Computed values

## gas-phase reaction BF3(py) → BF3 + pyridine, py: pyridine
PBE0-D3(BJ) results
R(B-N_LG) in the reactant, LG = leaving group: 1.656 angstrom
total Wiberg-Mayer bond order to the leaving ligand: 0.61
relaxed force constant of the cleaved bond, before cleavage: 164 N/m
Σq_Bader over the atoms of the leaving ligand, reactant state: 0.12 e
unrelaxed electronic dissociation energy: 223 kJ/mol